{"formula": "LaBiGa₂O₆", "sg": "I-42m", "xc": "SevenNet-l3i5 (machine-learned potential)", "remark": "without LO-TO splitting", "highest zone-center phonon frequency [cm⁻¹]": 666}
{"formula": "CdZn₂SSe₂", "sg": "P3m1", "case": "at 0.5 GPa", "xc": "PBEsol", "remark": "without LO-TO splitting", "highest zone-center phonon frequency [cm⁻¹]": 313}
{"formula": "rock-salt hafnium nitride", "sg": "Fm-3m", "xc": "PBE", "remark": "without LO-TO splitting", "highest zone-center phonon frequency [cm⁻¹]": 487}
{"formula": "ScIn₃N₄", "sg": "P3m1", "xc": "PBEsol", "remark": "without LO-TO splitting", "highest zone-center phonon frequency [cm⁻¹]": 615}